## Ru + Pd system (two neutral atoms in free space), lowest electronic state found, head-on collision, by centre-of-mass energy
scalar-relativistic ωB97M-V results
remark: not checked against measurements
internuclear separation at closest approach for E = 1 eV: 1.911 Å
internuclear separation at closest approach for E = 3 eV: 1.811 Å
internuclear separation at closest approach for E = 10 eV: 1.611 Å
internuclear separation at closest approach for E = 30 eV: 1.395 Å
internuclear separation at closest approach for E = 100 eV: 1.139 Å
internuclear separation at closest approach for E = 300 eV: 0.916 Å

## K + Rh system (two neutral atoms in free space), lowest electronic state found, head-on collision, by centre-of-mass energy
scalar-relativistic LDA results
remark: not checked against measurements
internuclear separation at closest approach for E = 1000 eV: 0.573 Å
internuclear separation at closest approach for E = 3000 eV: 0.3922 Å

## O + Mn system (two neutral atoms in free space), lowest electronic state found, head-on collision, by centre-of-mass energy
scalar-relativistic LDA results
remark: not checked against measurements
internuclear separation at closest approach for E = 1000 eV: 0.3712 Å
internuclear separation at closest approach for E = 3000 eV: 0.2306 Å

## Cu + Xe system (two neutral atoms in free space), lowest electronic state found, head-on collision, by centre-of-mass energy
scalar-relativistic CCSD(T) results
remark: not checked against measurements
internuclear separation at closest approach for E = 1 eV: 2.144 Å
internuclear separation at closest approach for E = 3 eV: 1.909 Å
internuclear separation at closest approach for E = 10 eV: 1.641 Å
internuclear separation at closest approach for E = 30 eV: 1.385 Å
internuclear separation at closest approach for E = 100 eV: 1.108 Å

## Cl + Hg system (two neutral atoms in free space), lowest electronic state found, head-on collision, by centre-of-mass energy
scalar-relativistic r2SCAN results
remark: not checked against measurements
internuclear separation at closest approach for E = 1000 eV: 0.615 Å
internuclear separation at closest approach for E = 3000 eV: 0.4308 Å

## an isolated pair of neutral Fe and I atoms, lowest electronic state found, head-on collision, by centre-of-mass energy
scalar-relativistic MP2 results
remark: not checked against measurements; less sure, as one determinant describes the pair poorly
internuclear separation at closest approach for E = 100 eV: 1.110 Å

## an isolated pair of neutral Al and I atoms, lowest electronic state found, head-on collision, by centre-of-mass energy
scalar-relativistic LDA results
remark: not checked against measurements
internuclear separation at closest approach for E = 1 eV: 1.828 Å
internuclear separation at closest approach for E = 3 eV: 1.756 Å
internuclear separation at closest approach for E = 10 eV: 1.596 Å
internuclear separation at closest approach for E = 30 eV: 1.360 Å
internuclear separation at closest approach for E = 100 eV: 1.044 Å
internuclear separation at closest approach for E = 300 eV: 0.792 Å

## Cs + Ta system (two neutral atoms in free space), lowest electronic state found, head-on collision, by centre-of-mass energy
scalar-relativistic MP2 results
remark: not checked against measurements; lacks spin-orbit coupling, which matters here
internuclear separation at closest approach for E = 30 eV: 1.591 Å
internuclear separation at closest approach for E = 100 eV: 1.286 Å

## He + Ru system (two neutral atoms in free space), lowest electronic state found, head-on collision, by centre-of-mass energy
scalar-relativistic LDA results
remark: not checked against measurements
internuclear separation at closest approach for E = 1 eV: 1.425 Å
internuclear separation at closest approach for E = 3 eV: 1.262 Å
internuclear separation at closest approach for E = 10 eV: 1.059 Å
internuclear separation at closest approach for E = 30 eV: 0.852 Å
internuclear separation at closest approach for E = 100 eV: 0.623 Å
internuclear separation at closest approach for E = 300 eV: 0.4405 Å

## Ge + Rb system (two neutral atoms in free space), lowest electronic state found, head-on collision, by centre-of-mass energy
scalar-relativistic LDA results
remark: not checked against measurements
internuclear separation at closest approach for E = 1000 eV: 0.611 Å
internuclear separation at closest approach for E = 3000 eV: 0.426 Å

## an isolated pair of neutral Mg and Cl atoms, lowest electronic state found, head-on collision, by centre-of-mass energy
scalar-relativistic LDA results
remark: not checked against measurements
internuclear separation at closest approach for E = 1 eV: 1.613 Å
internuclear separation at closest approach for E = 3 eV: 1.543 Å
internuclear separation at closest approach for E = 10 eV: 1.388 Å
internuclear separation at closest approach for E = 30 eV: 1.160 Å
internuclear separation at closest approach for E = 100 eV: 0.841 Å
internuclear separation at closest approach for E = 300 eV: 0.607 Å

## Ir + Tl system (two neutral atoms in free space), lowest electronic state found, head-on collision, by centre-of-mass energy
scalar-relativistic PBE0 results
remark: not checked against measurements; lacks spin-orbit coupling, which matters here
internuclear separation at closest approach for E = 1 eV: 2.046 Å
internuclear separation at closest approach for E = 3 eV: 1.956 Å
internuclear separation at closest approach for E = 10 eV: 1.788 Å
internuclear separation at closest approach for E = 30 eV: 1.563 Å
internuclear separation at closest approach for E = 100 eV: 1.292 Å

## an isolated pair of neutral P and Ag atoms, lowest electronic state found, head-on collision, by centre-of-mass energy
scalar-relativistic LDA results
remark: not checked against measurements
internuclear separation at closest approach for E = 1000 eV: 0.544 Å
internuclear separation at closest approach for E = 3000 eV: 0.3716 Å

## F + Cd system (two neutral atoms in free space), lowest electronic state found, head-on collision, by centre-of-mass energy
scalar-relativistic MP2 results
remark: not checked against measurements
internuclear separation at closest approach for E = 1000 eV: 0.4769 Å
internuclear separation at closest approach for E = 3000 eV: 0.3104 Å

## an isolated pair of neutral Mo and Sn atoms, lowest electronic state found, head-on collision, by centre-of-mass energy
scalar-relativistic PBE0 results
remark: not checked against measurements
internuclear separation at closest approach for E = 1000 eV: 0.702 Å
internuclear separation at closest approach for E = 3000 eV: 0.501 Å

## Ne + Si system (two neutral atoms in free space), lowest electronic state found, head-on collision, by centre-of-mass energy
scalar-relativistic MP2 results
remark: not checked against measurements
internuclear separation at closest approach for E = 1 eV: 1.891 Å
internuclear separation at closest approach for E = 3 eV: 1.554 Å
internuclear separation at closest approach for E = 10 eV: 1.239 Å
internuclear separation at closest approach for E = 30 eV: 1.002 Å
internuclear separation at closest approach for E = 100 eV: 0.773 Å
internuclear separation at closest approach for E = 300 eV: 0.558 Å